Within ωB97M-V//ωB97X-D3(BJ), the unimolecular decomposition of PF₂Br(g) to PFBr(g) and F(g) (remark: not checked against measurements) is found to have a BDE(0 K) of 5.30 eV.
Within HSE06, Al on a lattice site next to Al on a lattice site in silicon-I (most stable geometry for each charge state) (remark: the pair may not be bound; a charge isn't stable at this strain) is found to have a (-1/-2) transition level above the valence band maximum under -2% biaxial (001) in-plane strain, for the lowest-energy orientation of 0.966 eV and a (-1/-2) transition level above the valence band maximum under +2% biaxial (001) in-plane strain, for the lowest-energy orientation of 0.896 eV.
the reaction Al(dmap)* → Al* + dmap* on Cu(111) (dmap: 1-dimethylamino-2-propoxide) was studied in rev-vdW-DF2 (remark: this method missed its lab check; the saddle has no imaginary mode on a rigid slab; DFT didn't follow the whole path), where its E_a from the adsorbed reactant equals 2.05 eV.
Within r2SCAN ΔSCF on r2SCAN+rVV10 geometries, an F atom (in ClF, which has no bond to the surface; bonded to Cl; accepting an H bond from O) of reacted ClF3 (split into ClF (with no bond to the surface) and 2 × F (on Hf)) on non-crystalline HfO₂ carrying 6.7 OH per nm² of surface (surface concentration Γ = 0.84 nm⁻²) (remark: its lab check passed, but had no case like this; one small patch, and a learned potential made the glass; other products may be lower; less sure, as electrons probably drifted into a level that the hole pulls down) is found to have an E_B(F 1s) (adsorbate-free surface E_vac = 0, calibrated to one experimental line) of 689.61 eV.
Within r2SCAN with semicore states, an O atom (bonded to 1 In, 1 Ga and 2 Zn at 1.89 to 2.19 Å) in amorphous InGaZnO₄ generated with a cooling rate of 3 K/ps (defect-free quenched configuration #7) (remark: such values missed their lab check; a learned potential made the glass) is found to have a NQCC C_Q for ¹⁷O of 2.90 MHz.
Within PBEsol on HSE06 geometries, H in an interstitial position next to P on the Si site in β-silicon nitride in P6₃/m, No. 176 (charge -1, spin 1/2, about C1 symmetry, nucleus: N with 2 Si at 1.65 to 1.66 Å, 2.51 Å from the atom with the most spin) (remark: this charge is never the stable one) is found to have an isotropic part of the nitrogen-14 hyperfine tensor of 25.5 MHz, a nitrogen-14 anisotropic hyperfine parameter (A∥ − a)/2 of 4.22 MHz, a quadrupolar coupling constant C_Q for nitrogen-14 of -1.18 MHz and a Voronoi atomic spin population ρ of 0.098 electrons.
Within LAK on r2SCAN geometries, an O atom (bonded to 1 In and 2 Ga; 2.61 Å from the defect) at interstitial H (charge -1; as a hydroxyl; nearest metals Ga at 2.6 Å, Ga at 2.6 Å, In at 2.8 Å, Ga at 3.1 Å and Ga at 3.1 Å) in amorphous In-Ga mixed oxide with a molar In-to-Ga ratio of 1:5 (remark: such values missed their lab check; a learned potential made the glass; metals trap two of the electrons, and in HSE06 such forms are almost never as stable as charge +1) is found to have a NQCC C_Q for ¹⁷O of 5.34 MHz.
Within r2SCAN+rVV10//rev-vdW-DF2, CH₃CHCH₂* → CH₂CHCH₂* + H* on Ni(111) (remark: not checked against measurements) is found to have a ΔE_rxn (species adsorbed separately) of -0.30 eV.
Within transition-state theory on r2SCAN+rVV10, a lone Mo adatom on two epitaxial Pt monolayers strained to the in-plane lattice of the underlying Ir(111) (remark: not checked against measurements; functionals disagree on its spin; the added element's arrangement is assumed) is found to have a single-path hopping rate in the most favorable direction at 25 °C of 1.1e+09 s⁻¹, a single-path hopping rate in the most favorable direction at 100 °C of 5.2e+09 s⁻¹, a single-path hopping rate in the most favorable direction at 250 °C of 3.1e+10 s⁻¹ and a single-path hopping rate in the most favorable direction at 400 °C of 8.3e+10 s⁻¹.
Within HSE06 on r2SCAN+rVV10 geometries, a bilayer of WSSe (Se-W-S from the bottom) on MoSSe (S-Mo-Se from the bottom) in AbA CbC stacking (sites lettered from the bottom, anions in capitals, strained to a common lattice) (remark: not checked against measurements) is found to have an absolute Γ-point VBM position (referenced to the vacuum above) of -6.149 eV, a VBM weight on layer 1 from the bottom of 28 %, a VBM weight on layer 2 from the bottom of 72 %, a conduction band edge at K with respect to the vacuum level above the slab of -4.358 eV, a contribution of layer 1 from the bottom to the conduction band minimum of 100 % and a contribution of layer 2 from the bottom to the conduction band minimum of 0.00 %.
an isolated pair of neutral In and Hf atoms (lowest electronic state found, classical scattering by the repulsive part of the potential, In striking Hf at rest, by laboratory energy) was studied in scalar-relativistic r2SCAN (remark: not checked against measurements), where its nuclear stopping cross section at 164 eV equals 425 eV Å², its nuclear stopping cross section at 493 eV equals 814 eV Å², its nuclear stopping cross section at 1643 eV equals 1570 eV Å² and its nuclear stopping cross section at 4930 eV equals 2660 eV Å².
Within ωB97X-D3(BJ), gaseous SbCl2(OMe) (name: dichloro(methoxo)antimony) is found to have a Sb–Cl interatomic distance (central atom to ligand) of 2.336 Å, a Sb–O distance of 1.918 Å, a bond angle ∠(Cl–Sb–Cl) of 95 ° and a Cl-Sb-O bond angle of 98 °.
Within B2GP-PLYP-D3(BJ)//ωB97X-D3(BJ), dissociative ionization of gaseous Ru(CO)₄(PF₃) by electron impact to give Ru(CO)₃(PF₃) + CO⁺ + 2 e⁻ (remark: not checked against measurements) is found to have a thermodynamic energy threshold E_thr at 0 K of 15.60 eV.
Within r2SCAN+rVV10 on rev-vdW-DF2 geometries, an ordered monolayer of the thiol C11H24S (R-SH → RS* + ½ H2, R = undecyl) on clean W(110) (remark: this kind of calculation missed its lab check) is found to have a surface density that minimises the energy per adsorbed molecule (3.54, 4.04 and 4.72 compared) of 3.54 molecules/nm².
La on the Ga site in zincblende gallium phosphide in F4̄3m, No. 216 (zero net charge) was studied in PBEsol (remark: from a small supercell, whose images affect the defect strongly; rough, as an atom is too loosely held to be harmonic), where its stretching force constant between lanthanum and each of its 4 nearest phosphorus atoms equals 7.3 eV/Å².
A Si dangling bond (backed by three Si, a centre of the Pb family) near the interface of SiO₂/Si(110) interface (0.9 Å into the Si from interface 1, total charge 0, reaction: Si• + HCl → Si-Cl + H) was studied in r2SCAN (remark: one path at one site in one model; the released atom ends up bonded, not free; not checked against measurements), where its E_IS − E(DB⁰) − E(HCl, gas) equals 0.87 eV, its E_TS − E(DB⁰) − E(HCl, gas) equals 1.05 eV, its E_FS relative to neutral DB + HCl(g) equals -0.14 eV and its reaction energy for infinitely separated reactants and products equals 0.72 eV.